DFT results

[SOGGA] MgLu2TiO6(010) [P2_1/c, no. 14], 11.1 Å thick film (remark: doubtful: it includes the strain energy of another functional's geometry): specific surface energy = 1.39 J/m^2